Simulation summary

formula; symmetry; case; functional; remark; energy of substitution [eV]
Bi3AsSe3; P2_1/m, #11; Cl_Se defect (site 1 of 3), 1 in every 12 substituted; PET-OMAD-S (machine-learned potential); doubtful: the cells may differ in a second way, such as a distortion that only some of them made, so their differences needn't come from the stated change; -1.1
Mg4Ag5Bi; P4/mmm, #123; Mn_Bi defect, 1 in every 4 substituted; PBEsol; -; 0.7
Cu2In2Sb; C2/m; Li substituting for Cu, 1 in 12; PBEsol; doubtful; -0.8
CdI2-type palladium ditelluride; -; Cr_Pd defect, 1 in every 9 substituted; r2SCAN; -; 0.1
CuCoAs; P4/nmm, #129; Bi_As defect, 1 in every 8 substituted; HSE06; doubtful: it includes the strain energy of another functional's geometry; 1.1
Y4PdAg2Ga; R-3m, #166; Cd_Ga defect, 1 in every 4 substituted; r2SCAN; -; 0.6
wurtzite boron monophosphide; -; Mn_B defect, 1 in every 36 substituted; HSE06; doubtful: it includes the strain energy of another functional's geometry; 3.9
Sb2Se2Te; R3m, #160; Pb_Sb defect (next to 6 Se), 1 in every 14 substituted; MACE-MPA-0+D3(BJ) (machine-learned potential); -; -0.5
Ni2Ge; P63/mmc; Mn substituting for Ni (11-fold site), 1 in 24; PET-OMat-S (machine-learned potential); -; 0.7
SrLaAsSe; R3m, #160; P_Se defect, 1 in every 7 substituted; HSE06; doubtful: it includes the strain energy of another functional's geometry; 3.0
BaIrNiCu; R3m, #160; Ag_Ir defect, 1 in every 8 substituted; PBEsol; -; 0.2
Mg3Se2Te; Cc; Sb substituting for Te, 1 in 8; SevenNet-l3i5 (machine-learned potential); -; 1.4
cubic strontium titanium trioxide; -; Te_Ti defect, 1 in every 7 substituted; PBEsol; -; 8.0
dicesium uranium hexabromide (Cs2UBr6); Fm-3m, #225; Ta_U defect, 1 in every 4 substituted; PET-OMat-S (machine-learned potential); -; 2.6
Cu2GeS3; Imm2; Br substituting for S (next to 2 Cu and 2 Ge), 1 in 15; r2SCAN; -; 1.0
SrPd3P; Pm, #6; C_P defect, 1 in every 6 substituted; PBEsol; -; 3.1
Ca2RhNi3Sb4; C222; Fe substituting for Ni (4-fold site), 1 in 9; HSE06; -; 0.4
CdZnSeTe; Pm, #6; P_Te defect (next to 1 Cd and 3 Zn), 1 in every 8 substituted; PBEsol; -; 1.3
LaAgOSe; P4/nmm, #129; Cd_Ag defect, 1 in every 8 substituted; r2SCAN+SOC; -; 0.8
TiPtTe4; P-3m1, #164; Al_Pt defect, 1 in every 4 substituted; HSE06+D3(BJ); -; 0.3
LaPtAs; P63/mmc; Pb substituting for As, 1 in 12; r2SCAN+rVV10; -; 2.0
L11 AuCu; -; Ni_Au defect, 1 in every 16 substituted; optPBE-vdW; doubtful: it includes the strain energy of another functional's geometry; 0.1
body-centered cubic vanadium metal; -; Pb_V defect, 1 in every 54 substituted; SOGGA; doubtful: it includes the strain energy of another functional's geometry; 0.4
Zr4NiC3; P63/mmc; P substituting for C (site 1 of 2), 1 in 18; r2SCAN+rVV10; -; 0.2